Calculated properties

When Mn2Ag2AlS6(010) surface [C2/m] (film thickness 15.2 Å) is calculated with PBEsol, the surface energy γ is 0.56 J m-2. We ran r2SCAN+SOC on the (10-10) surface of Zr2TiAl3 [P63/mmc] (4.7 Å film) (remark: doubtful: it includes the strain energy of another functional's geometry) and found that its surface energy γ is 1.70 J m-2. When MgTiAuAg(110) surface [F-43m] (film thickness 9.1 Å) is calculated with GAM (remark: doubtful: it includes the strain energy of another functional's geometry), the surface energy γ is 1.36 J m-2. When the (010) surface of Sr6SeTe5 [C2/m] (20.8 Å film) is calculated with HSE06, the surface energy γ is 0.59 J m-2. We ran PBEsol+SOC on a (001) slab of cerium niobate (CeNbO4) [I41/a] (film thickness 5.6 Å) and found that its surface energy γ is 0.75 J m-2. When YTi2Al4(100) surface [I4/mmm] (film thickness 6.8 Å) is calculated with HSE06 (remark: doubtful: it includes the strain energy of another functional's geometry), the surface energy γ is 1.83 J m-2. When rocksalt thorium monocarbide(001) surface [Fm-3m] (film thickness 7.9 Å) is calculated with r2SCAN+SOC, the surface energy γ is 0.99 J m-2. When BaIrNiZn(11-20) surface [R3m] (film thickness 4.3 Å) is calculated with r2SCAN, the surface energy γ is 1.15 J m-2. We ran r2SCAN on hexagonal Ti3Sn(0001) surface (film thickness 7.0 Å) and found that its surface energy γ is 1.76 J m-2. When YLuO3(0001) surface [R-3] (film thickness 5.0 Å) is calculated with r2SCAN, the surface energy γ is 1.50 J m-2. When SrAu2Cu(10-10) surface [R-3m] (film thickness 5.1 Å) is calculated with HSE06 (remark: doubtful: it includes the strain energy of another functional's geometry), the surface energy γ is 0.82 J m-2. When CrRh3(111) surface [Pm-3m] (film thickness 6.5 Å) is calculated with LDA (remark: doubtful: it includes the strain energy of another functional's geometry), the surface energy γ is 2.80 J m-2. We ran PBEsol on ZnGa4Al5(110) surface [P2/m] (film thickness 6.1 Å) and found that its surface energy γ is 0.82 J m-2. We ran HISS on the (11-20) surface of BaZn [P63/mmc] (11.5 Å film) (remark: doubtful: it includes the strain energy of another functional's geometry) and found that its surface energy γ is 0.49 J m-2. We ran AM05 on ScNbGe(001) surface [P4/nmm] (film thickness 22.1 Å) and found that its surface energy γ is 1.20 J m-2. We ran LDA on Ba2Au3(10-11) surface [R-3m] (film thickness 12.2 Å) (remark: doubtful: it includes the strain energy of another functional's geometry) and found that its surface energy γ is 0.73 J m-2. We ran PET-MAD-S 1.6 (machine-learned potential) on the (100) surface of Rb2MgCl2Br2 [I4/mmm] (12.5 Å film) and found that its surface energy γ is 0.26 J m-2. We ran rigid-ion Morse (force field) on ordered Ba0.5Ca0.5O(010) surface [Pnma] (film thickness 7.3 Å) and found that its surface energy γ is 1.10 J m-2. We ran optB86b-vdW on a (010) slab of strontium metasilicate (SrSiO3) [Pna21] (film thickness 11.3 Å) (remark: doubtful: it includes the strain energy of another functional's geometry) and found that its surface energy γ is 0.69 J m-2. We ran LDA on Mg3Ni2In2(11-20) surface [R-3m] (film thickness 11.2 Å) (remark: doubtful: it includes the strain energy of another functional's geometry) and found that its surface energy γ is 1.16 J m-2. When Co2PtNi3Al6(100) surface [P2/m] (film thickness 18.3 Å) is calculated with AM05 (remark: doubtful: it includes the strain energy of another functional's geometry), the surface energy γ is 2.13 J m-2. We ran MEAM (force field) on the (10-10) surface of MoPt5 [P-62m] (16.6 Å film) and found that its surface energy γ is 2.31 J m-2. When the (11-20) surface of VS [P-6m2] (7.8 Å film) is calculated with PBEsol, the surface energy γ is 1.63 J m-2. When the (110) surface of Ta5W4Ru [P4/mmm] (9.0 Å film) is calculated with HSE06 (remark: doubtful: it includes the strain energy of another functional's geometry), the surface energy γ is 3.22 J m-2. We ran HSE06 on MgNbCo2(110) surface [Fm-3m] (film thickness 10.6 Å) (remark: doubtful: it includes the strain energy of another functional's geometry) and found that its surface energy γ is 1.77 J m-2. When AgPSe(100) surface [Pnma] (film thickness 6.1 Å) is calculated with HSE06 (remark: doubtful: it includes the strain energy of another functional's geometry), the surface energy γ is 0.14 J m-2. When the (001) surface of RhPtPd4 [C2/m] (4.2 Å film) is calculated with HSE06 (remark: doubtful: it includes the strain energy of another functional's geometry), the surface energy γ is 1.58 J m-2. We ran r2SCAN+SOC on TiIrGe(11-20) surface [P-6m2] (film thickness 4.2 Å) (remark: doubtful: it includes the strain energy of another functional's geometry) and found that its surface energy γ is 1.92 J m-2. When YZrAs(100) surface [I4/mmm] (film thickness 8.1 Å) is calculated with HISS (remark: doubtful: it includes the strain energy of another functional's geometry), the surface energy γ is 1.47 J m-2. We ran SCAN+rVV10 on CsTaSBr4(100) surface [C2] (film thickness 11.3 Å) (remark: doubtful: it includes the strain energy of another functional's geometry) and found that its surface energy γ is 0.11 J m-2. When ordered Mg0.2Cd0.8Se(010) surface [Cm] (film thickness 8.6 Å) is calculated with vdW-DF3-opt2 (remark: doubtful: it includes the strain energy of another functional's geometry), the surface energy γ is 0.44 J m-2. We ran r2SCAN+SOC on Pd6Au2Ag(001) surface [C2/m] (film thickness 7.9 Å) (remark: doubtful: it includes the strain energy of another functional's geometry) and found that its surface energy γ is 1.79 J m-2.